Simulation summary

GGA-PBEsol predicts that a neutral missing Mn atom (VMn) in tetragonal MnAu₄Al₂ (#139) (28 atoms per supercell) (remark: doubtful) has a total magnetization of the cell of 3.869 Bohr magnetons. OFR2 predicts that a neutral Mg-on-Ag antisite (MgAg) in rhombohedral Mg₄RhPd₂Ag (#166) (supercell size: 32 atoms, reference: pure elements) (remark: doubtful: it includes the strain energy of another functional's geometry) has an energy of formation of 0.37 eV. r²SCAN predicts that the (100) surface of W8Cr (I4/mmm) (9.4 Å film) has a mean distance to the closest neighbouring atom of 2.599 Å, a film thickness (nucleus to nucleus) of 7.576 Å and a minimum interatomic distance of 2.514 Å. HISS gives a (112̄0)-oriented surface of rhombohedral GdCuO₂ (#166) (3.6 Å thick layer) a computed E_g of 4.06 eV. r2SCAN+SOC gives a (010)-oriented surface of monoclinic BaPdIn (#12) (9.5 Å thick layer) a work function φ of 3.08 eV. HSE gives a Pd substitutional on Hf (PdHf) in zircon-type hafnium(IV) silicate (1 out of 8) (remark: doubtful: it includes the strain energy of another functional's geometry) a substitutional energy of 13.62 eV. r²SCAN gives a neutral Hf-on-Ti antisite (HfTi) in cubic HfTiNi₄ (#216) (24 atoms per supercell) an average DOS within approximately ±0.4 eV of the Fermi level of 0.918 states/eV per atom. vdW-DF3-opt2 predicts that a neutral missing Au atom (VAu) (9-fold site) in hexagonal SrMg₆Au₄ (#187) (33 atoms per supercell) has an average DOS within approximately ±0.4 eV of the Fermi level of 0.433 states/eV per atom. vdW-DF-cx predicts that a Nb substitutional on Fe (NbFe) in L12 Ni₃Fe (1 out of 8) has an average DOS within approximately ±0.4 eV of the Fermi level of 0.876 states/eV per atom, a spin polarization near E_F of -49.34 %, a total magnetization of the cell of 33.24 Bohr magnetons and a highest spin magnetic moment among all atomic sites of 2.976 Bohr magnetons. HSE predicts that a (100)-oriented surface of orthorhombic bismuth(III) fluoride (9.8 Å thick layer) has a computed E_g (direct) of 5.999 eV. r²SCAN gives the (110) surface of MnCu3Al4 (P4/mmm) (6.2 Å film) a work function φ of 4.52 eV. HSE12s gives rhombohedral Rh₃In₄ (#166) an average DOS within approximately ±0.2 eV of the Fermi level of 0.399 states/eV per atom. LDA predicts that Mg substituting for Ga (next to 3 N) in Ga4N3As (Cm) (1 in 16) (remark: doubtful: it includes the strain energy of another functional's geometry) has a substitutional energy of -0.69 eV. HSE predicts that the (001) surface of BiAlO3 (Pcca) (19.6 Å film) has a surface formation energy of 1.64 J/m². LDA gives a (010)-oriented surface of monoclinic UAg₂Tl₂Se₄ (#12) (6.3 Å thick layer) (remark: doubtful) a work function φ of 4.70 eV. GGA-PBEsol predicts that CsRb3Au4O4 (Imm2) has an effective mass of electrons of 0.33 m₀.